Calculations on the gas-phase dissociative ionization e⁻ + InMe(PH3) → In(PH3) + CH3⁺ + 2 e⁻ with PBE0-D3(BJ)//ωB97X-D3(BJ) (remark: not checked against measurements) yield a thermochemical threshold E_th(0 K) of 12.14 eV. Calculations on the gas-phase ion-pair formation e⁻ + SiCl3(NEt2) → SiCl2(NEt2)⁺ + Cl⁻ + e⁻ with PBE0-D3(BJ)//ωB97X-D3(BJ) (remark: not checked against measurements) yield a thermochemical threshold E_th(0 K) of 7.69 eV. With CCSD(T)//ωB97X-D3(BJ), we obtain for the gas-phase ion-pair formation e⁻ + ZrF(NMe2) → ZrF⁺ + NMe2⁻ + e⁻ (remark: not checked against measurements; a ground state's spin is unsure) a thermochemical threshold E_th(0 K) of 10.13 eV. Calculations on the gas-phase dissociative ionization e⁻ + CF3COMe → CH3C(O)CF2⁺ + F + 2 e⁻ (parent molecule: 1,1,1-trifluoroacetone) with ωB97M-V//ωB97X-D3(BJ) yield a thermochemical threshold E_th(0 K) of 13.60 eV. With r²SCAN-D4//ωB97X-D3(BJ), we obtain for the gas-phase dissociative ionization e⁻ + tBuCOOH → (CH3)3CCO⁺ + OH + 2 e⁻ (parent molecule: pivalic acid) a thermochemical threshold E_th(0 K) of 10.99 eV. Calculations on the gas-phase dissociative electron attachment e⁻ + BH2(NEtMe) → BH2⁻ + NEtMe with CCSD(T)//ωB97X-D3(BJ) (remark: not checked against measurements; a ground state's spin is unsure) yield a thermochemical threshold E_th(0 K) of 5.38 eV. Calculations on the reaction AlH₃(OH₂)(g) + e⁻ → AlH₃⁻(g) + H₂O⁺(g) + e⁻ with B2GP-PLYP-D3(BJ)//ωB97X-D3(BJ) (remark: not checked against measurements) yield a thermochemical threshold E_th(0 K) of 12.94 eV. Calculations on the gas-phase dissociative electron attachment e⁻ + HfH2Cl2 → HfHCl2 + H⁻ with B2GP-PLYP-D3(BJ)//ωB97X-D3(BJ) (remark: not checked against measurements) yield a thermochemical threshold E_th(0 K) of 2.72 eV. With PBE0-D3(BJ)//ωB97X-D3(BJ), we obtain for the gas-phase dissociative ionization e⁻ + IrCp(PF3) → Ir(PF3) + Cp⁺ + 2 e⁻ (remark: not checked against measurements; a ground state's spin is unsure) a thermochemical threshold E_th(0 K) of 11.53 eV. With B2GP-PLYP-D3(BJ)//ωB97X-D3(BJ), we obtain for the appearance of F⁺ from gaseous WF₃ under electron impact (co-products: WF₂ + 2 e⁻) (remark: not checked against measurements; a ground state's spin is unsure) a thermochemical threshold E_th(0 K) of 22.59 eV. Calculations on PCl⁻ formation by electron attachment to gas-phase PFCl with loss of a neutral fluorine atom with PBE0-D3(BJ)//ωB97X-D3(BJ) (remark: not checked against measurements) yield a thermochemical threshold E_th(0 K) of 3.67 eV. Calculations on the gas-phase ion-pair formation e⁻ + POBr2 → PBr2⁺ + O⁻ + e⁻ with B2GP-PLYP-D3(BJ)//ωB97X-D3(BJ) (remark: not checked against measurements) yield a thermochemical threshold E_th(0 K) of 11.82 eV. With ωB97M-V//ωB97X-D3(BJ), we obtain for the gas-phase dissociative ionization e⁻ + TeCl(OiPr) → Te(OiPr)⁺ + Cl + 2 e⁻ (remark: not checked against measurements) a thermochemical threshold E_th(0 K) of 10.79 eV. Calculations on electron-impact ion-pair formation from gas-phase SbH₂I giving SbHI⁺ and H⁻ with ωB97M-V//ωB97X-D3(BJ) (remark: not checked against measurements) yield a thermochemical threshold E_th(0 K) of 10.04 eV. With r²SCAN-D4//ωB97X-D3(BJ), we obtain for the gas-phase dissociative electron attachment e⁻ + PH2(NHMe) → PH(NHMe)⁻ + H (remark: not checked against measurements) a thermochemical threshold E_th(0 K) of 2.50 eV. With ωB97M-V//ωB97X-D3(BJ), we obtain for the reaction Zr(GeH₃)Cl₃(g) + e⁻ → ZrCl₃⁺(g) + GeH₃⁻(g) + e⁻ (remark: not checked against measurements) a thermochemical threshold E_th(0 K) of 8.52 eV. Calculations on Cl⁻ production by DEA to gas-phase WHCl₂ with WHCl as the neutral fragment with ωB97M-V//ωB97X-D3(BJ) (remark: not checked against measurements) yield a thermochemical threshold E_th(0 K) of 0.94 eV. With ωB97M-V//ωB97X-D3(BJ), we obtain for the gas-phase dissociative electron attachment e⁻ + Ir(EtCp)(cod) → Ir(cod) + EtCp⁻ (cod: 1,5-cyclooctadiene) (remark: not checked against measurements) a thermochemical threshold E_th(0 K) of 3.45 eV. Calculations on the gas-phase dissociative electron attachment e⁻ + MgCp(SH) → Mg(SH)⁻ + Cp with ωB97M-V//ωB97X-D3(BJ) (remark: not checked against measurements) yield a thermochemical threshold E_th(0 K) of 2.15 eV. Calculations on SiF₃⁻ formation by electron attachment to gas-phase SiF₃O with loss of a neutral oxygen atom with CCSD(T)//ωB97X-D3(BJ) (remark: not checked against measurements) yield a thermochemical threshold E_th(0 K) of 2.56 eV. Calculations on the gas-phase ion-pair formation e⁻ + GaF2(OH) → GaF2⁺ + OH⁻ + e⁻ with ωB97M-V//ωB97X-D3(BJ) (remark: not checked against measurements) yield a thermochemical threshold E_th(0 K) of 11.73 eV. With PBE0-D3(BJ)//ωB97X-D3(BJ), we obtain for the gas-phase dissociative ionization e⁻ + Ir(acac)(CO) → Ir(acac)⁺ + CO + 2 e⁻ (acac: acetylacetonato) (remark: not checked against measurements) a thermochemical threshold E_th(0 K) of 10.04 eV. Calculations on the gas-phase ion-pair formation e⁻ + ZnH(OEt) → Zn(OEt)⁺ + H⁻ + e⁻ with B2GP-PLYP-D3(BJ)//ωB97X-D3(BJ) (remark: not checked against measurements) yield a thermochemical threshold E_th(0 K) of 11.02 eV. Calculations on Cl⁻ production by DEA to gas-phase ReO₃Cl with ReO₃ as the neutral fragment with ωB97M-V//ωB97X-D3(BJ) (remark: not checked against measurements) yield a thermochemical threshold E_th(0 K) of 0.50 eV. With r²SCAN-D4//ωB97X-D3(BJ), we obtain for the gas-phase dissociative electron attachment e⁻ + Ga(CH2Ph)Cl2 → Ga(CH2Ph)Cl + Cl⁻ (remark: not checked against measurements) a thermochemical threshold E_th(0 K) of 0.65 eV. With PBE0-D3(BJ)//ωB97X-D3(BJ), we obtain for ion-pair production of [B(OH)₂]⁺ and [B(OH)₂]⁻ from B₂(OH)₄ by electron impact in the gas phase (parent molecule: tetrahydroxydiboron) (remark: not checked against measurements) a thermochemical threshold E_th(0 K) of 10.73 eV. With ωB97M-V//ωB97X-D3(BJ), we obtain for the gas-phase ion-pair formation e⁻ + BCl(OH)2 → B(OH)2⁺ + Cl⁻ + e⁻ (remark: not checked against measurements) a thermochemical threshold E_th(0 K) of 8.34 eV. Calculations on electron-impact ion-pair formation from gas-phase AlH(NiPr₂) yielding AlH⁻ and rearranged NiPr₂⁺ with B2GP-PLYP-D3(BJ)//ωB97X-D3(BJ) (remark: not checked against measurements) yield a thermochemical threshold E_th(0 K) of 7.43 eV. Calculations on the gas-phase dissociative ionization e⁻ + C2HF5 → CHF2CF2 + F⁺ + 2 e⁻ (parent molecule: pentafluoroethane) with B2GP-PLYP-D3(BJ)//ωB97X-D3(BJ) (remark: this method's mean absolute error is over its lab check's limit) yield a thermochemical threshold E_th(0 K) of 22.64 eV. With PBE0-D3(BJ)//ωB97X-D3(BJ), we obtain for the reaction CF₃COOH(g) + e⁻ → CF₃CO⁺(g) + OH⁻(g) + e⁻ (parent molecule: trifluoroacetic acid) (remark: not checked against measurements) a thermochemical threshold E_th(0 K) of 11.77 eV. With PBE0-D3(BJ)//ωB97X-D3(BJ), we obtain for the gas-phase ion-pair formation e⁻ + GaCl2(NEtMe) → GaCl(NEtMe)⁺ + Cl⁻ + e⁻ (remark: not checked against measurements) a thermochemical threshold E_th(0 K) of 7.69 eV. Calculations on the gas-phase dissociative electron attachment e⁻ + CuCl(vtms) → Cu(vtms) + Cl⁻ (vtms: vinyltrimethylsilane) with r²SCAN-D4//ωB97X-D3(BJ) (remark: not checked against measurements) yield a thermochemical threshold E_th(0 K) of 1.72 eV.